## Cs2PtBr6, (110) film, about 8 Å thick, with F for the outermost Br
hybrid DFT (HSE06) results
calculated band gap: 2.90 eV

## Co2BaAs2(101) slab (space group #139), 3.7 Å thin film
DFT (PBEsol) results
surface energy: 1.14 J/m2

## W2NbTaSe8 (space group #187), neutral Vac(W), 36-atom supercell
LAK results
density of states within about 0.4 eV of the Fermi level: 0.562 states/eV per atom

## SiGe(001) slab (space group #15), slab thickness 11.1 Å, H-passivated
AM05 results
ionization energy: 4.71 eV